crystal; case; functional; result
aqueous [Hf(C5H7O2)2(OH)2(H2O)]; "pentagonal bipyramidal, singlet, ligand bound by 4 carbonyl O; ligand, in any protonation state: acetylacetonate"; ωB97M-V/SMD//B3LYP-D4 with no outer waters; "highest occupied molecular orbital (HOMO) energy -8.939 eV; energy of the lowest unoccupied molecular orbital (which may be diffuse) 0.478 eV; ΔG_solv (implicit solvent) -97.1 kJ mol⁻¹; magnitude of the dipole moment 8.01 D"
[Au(C10H13N2O8)(OH)]3− in water; "linear, singlet, ligand bound by 1 carboxyl O, protonated at amine N; ligand, in any protonation state: ethylenediaminetetraacetate"; ωB97M-V/SMD//B3LYP-D4 with no outer waters; "highest occupied molecular orbital (HOMO) energy -8.248 eV; energy of the lowest unoccupied molecular orbital (which may be diffuse) 0.990 eV; ΔG_solv (implicit solvent) -1459.2 kJ mol⁻¹; dipole moment about the center of mass 15.81 D"
[Au(CH2N5)(OH)]− in water; "linear, singlet, ligand bound by 1 ring N; ligand, in any protonation state: 5-aminotetrazolate"; ωB97M-V/SMD//B3LYP-D4 with no outer waters; "highest occupied molecular orbital (HOMO) energy -8.681 eV; energy of the lowest unoccupied molecular orbital (which may be diffuse) 1.184 eV; ΔG_solv (implicit solvent) -254.5 kJ mol⁻¹; dipole moment about the center of mass 7.39 D"
[FeCl2(OH)(H2O)2]− in water; trigonal bipyramidal, quintet; ωB97M-V/SMD//B3LYP-D4 with no outer waters; "highest occupied molecular orbital (HOMO) energy -7.973 eV; energy of the lowest unoccupied molecular orbital (which may be diffuse) 0.654 eV; ΔG_solv (implicit solvent) -277.1 kJ mol⁻¹; dipole moment about the center of mass 2.93 D"
[AgBr(H2O)2](aq); distorted T-shaped, singlet; ωB97M-V/SMD//B3LYP-D4 with no outer waters; "highest occupied molecular orbital (HOMO) energy -9.109 eV; energy of the lowest unoccupied molecular orbital (which may be diffuse) 0.406 eV; ΔG_solv (implicit solvent) -109.2 kJ mol⁻¹; magnitude of the dipole moment 11.90 D"
[Ge(C3H2O4)2(OH)2]2- in aqueous media; "octahedral, singlet, ligand bound by 4 carboxyl O; ligand, in any protonation state: malonate"; ωB97M-V/SMD//B3LYP-D4 with no outer waters; "highest occupied molecular orbital (HOMO) energy -9.993 eV; energy of the lowest unoccupied molecular orbital (which may be diffuse) 0.827 eV; ΔG_solv (implicit solvent) -725.3 kJ mol⁻¹; dipole moment about the center of mass 6.71 D"
[Fe(C2H4NO2)3](aq); "distorted octahedral, sextet, ligand bound by 3 amine N and 3 carboxyl O; ligand, in any protonation state: glycinate"; ωB97M-V/SMD//B3LYP-D4 with no outer waters; "highest occupied molecular orbital (HOMO) energy -9.846 eV; energy of the lowest unoccupied molecular orbital (which may be diffuse) -0.972 eV; ΔG_solv (implicit solvent) -226.7 kJ mol⁻¹; magnitude of the dipole moment 12.78 D"